Task: estimate the HSE06 on r2SCAN geometries result for an O atom (bonded to 2 In, 1 Ga and 1 Zn; to 2 In and 2 Zn without the defect; 2.02 Å from the defect) at an O vacancy holding one H (charge +1; as H on metal; the missing O was bonded to 2 In and 1 Ga; nearest metals In at 2.0 Å, Ga at 2.0 Å, In at 2.1 Å, Ga at 3.0 Å and In at 3.5 Å) in amorphous InGaZnO<sub>4</sub> with a low mass density of 5.24 g cm⁻³ (remark: such values missed their lab check; a learned potential made the glass).
Answer: ¹⁷O quadrupolar coupling constant C_Q 2.73 MHz

Task: estimate the HSE06 on r2SCAN geometries result for an O atom (bonded to 3 Ga; 3.45 Å from the defect) at interstitial H (charge +1; as a hydroxyl; nearest metals Ga at 2.4 Å, Ga at 2.5 Å, Ga at 2.6 Å, Ga at 2.6 Å and Ga at 2.7 Å) in amorphous-phase Ga<sub>2</sub>O<sub>3</sub> (remark: such values missed their lab check; a learned potential made the glass).
Answer: ¹⁷O quadrupolar coupling constant C_Q 6.74 MHz

Task: estimate the LAK on r2SCAN geometries result for an O atom (bonded to 4 Zn; 3.21 Å from the defect) at interstitial H (charge +1; as a hydroxyl; nearest metals Zn at 2.2 Å, Zn at 2.4 Å, Zn at 2.4 Å, Ga at 2.6 Å and Zn at 2.8 Å) in amorphous In-Ga-Zn oxide (In:Ga:Zn = 1:3:6) (remark: such values missed their lab check; a learned potential made the glass; includes a lasting rearrangement of the glass; the sign means little, as η is near 1).
Answer: ¹⁷O quadrupolar coupling constant C_Q 2.10 MHz

Q: What does LAK on r2SCAN geometries give for an O atom (bonded to 2 Ga and 1 Zn; 3.09 Å from the defect) at an O vacancy (charge 0; the missing O was bonded to 1 Ga and 3 Zn; nearest metals Zn at 1.5 Å, Ga at 1.7 Å, Zn at 1.8 Å, Zn at 2.5 Å and Ga at 3.3 Å) in amorphous Ga-Zn-O with Ga:Zn = 1:1 (remark: such values missed their lab check; a learned potential made the glass)?
A: The ¹⁷O quadrupolar coupling constant C_Q is -4.07 MHz.

Task: estimate the HSE06 on r2SCAN geometries result for an O atom (bonded to 4 In at 2.14 to 2.28 Å) in amorphous In-Zn oxide (In:Zn = 5:1) (defect-free, quenched sample 2) (remark: such values missed their lab check; a learned potential made the glass).
Answer: ¹⁷O quadrupolar coupling constant C_Q -2.91 MHz

Task: estimate the r2SCAN meta-GGA result for an O atom (bonded to 2 In and 1 Ga at 1.90 to 2.09 Å) in a-InGaZnO (In:Ga:Zn = 3:1:2) (defect-free, quenched sample 6) (remark: such values missed their lab check; a learned potential made the glass).
Answer: ¹⁷O quadrupolar coupling constant C_Q 4.06 MHz and quadrupolar asymmetry 0.56

Q: What does LAK on r2SCAN geometries give for an O atom (neighbours In at 2.12 Å (which has 5 O), In at 2.15 Å (5 O), In at 2.24 Å (4 O), In at 2.43 Å (5 O); 2.59 Å from the defect) at interstitial H (charge -1; as H on metal; nearest metals In at 1.9 Å, In at 1.9 Å, In at 2.6 Å, In at 2.6 Å and In at 3.8 Å) in amorphous-phase In<sub>2</sub>O<sub>3</sub> (remark: such values missed their lab check; a learned potential made the glass; usually not the lowest form at this charge)?
A: The ¹⁷O quadrupolar coupling constant C_Q is 1.86 MHz and the quadrupolar asymmetry is 0.86.

Task: estimate the r2SCAN with semicore states result for an O atom (bonded to 2 In and 2 Zn at 1.96 to 2.24 Å) in amorphous In-Ga-Zn oxide (In:Ga:Zn = 2:2:1) (defect-free, quenched sample 8) (remark: such values missed their lab check; a learned potential made the glass).
Answer: ¹⁷O quadrupolar coupling constant C_Q 2.80 MHz

Task: estimate the r2SCAN meta-GGA result for an O atom (bonded to 3 In and 1 Zn; 2.49 Å from the defect) at an O vacancy holding one H (charge -1; as H on metal; the missing O was bonded to 4 In; nearest metals In at 1.9 Å, In at 2.1 Å, In at 2.3 Å, In at 2.6 Å and Zn at 3.1 Å) in amorphous In-Zn-O with In:Zn = 1:1 (remark: such values missed their lab check; a learned potential made the glass; it may ionize in a larger cell; metals trap two of the electrons, and in HSE06 such forms are almost never as stable as charge +1).
Answer: ¹⁷O quadrupolar coupling constant C_Q 2.55 MHz and quadrupolar asymmetry 0.25

Task: estimate the LAK on r2SCAN geometries result for an O atom (bonded to 2 In and 1 Ga; to 2 In and 2 Ga without the defect; 3.46 Å from the defect) at interstitial H (charge -1; as a hydroxyl; nearest metals In at 2.4 Å, Ga at 2.5 Å, In at 2.5 Å, In at 2.7 Å and Ga at 3.0 Å) in amorphous In-Ga-O with In:Ga = 1:1 (remark: such values missed their lab check; a learned potential made the glass; metals trap two of the electrons, and in HSE06 such forms are almost never as stable as charge +1; includes a lasting rearrangement of the glass).
Answer: ¹⁷O quadrupolar coupling constant C_Q 4.06 MHz

Q: What does LAK on r2SCAN geometries give for an O atom (bonded to 1 In and 2 Ga at 1.87 to 2.13 Å) in amorphous In-Ga-Zn oxide (In:Ga:Zn = 1:2:1) (defect-free, quenched sample 1) (remark: such values missed their lab check; a learned potential made the glass)?
A: The ¹⁷O quadrupolar coupling constant C_Q is 6.50 MHz.

Task: estimate the HSE06 on r2SCAN geometries result for an O atom (bonded to 2 Ga and 1 Zn; 3.54 Å from the defect) at interstitial H (charge -1; as H on metal; nearest metals Ga at 1.6 Å, Zn at 2.1 Å, Ga at 2.6 Å, Zn at 2.7 Å and Ga at 3.1 Å) in amorphous In-Ga-Zn oxide (In:Ga:Zn = 1:1:2) (remark: such values missed their lab check; a learned potential made the glass; usually not the lowest form at this charge).
Answer: ¹⁷O quadrupolar coupling constant C_Q 4.91 MHz